Simulation summary

formula, case, theory, remark, average energy of the resonant Zr d level in the conduction band (VBM = 0) [eV], energy above the valence band edge of the bottom of the conduction-band Zr d level [eV], highest energy of the Zr d manifold in the CB relative to the VB edge [eV], filling fraction of the Zr d band within the conduction band [%], Zr-projected weight of the Zr d resonance in the conduction band [%]
Zn2SnO4 (P4122) with Zr on 3.12% of the Zn sites (7.7×10²⁰ cm⁻³), "periodic array of neutral dopants, site beside 6 O, at the undoped r2SCAN lattice, site symmetry 2, no spin-orbit coupling", LAK on r2SCAN geometries, "not checked against measurements; another form is close in energy, and other methods may prefer it", 4.53, 4.12, 4.79, 0.0, 57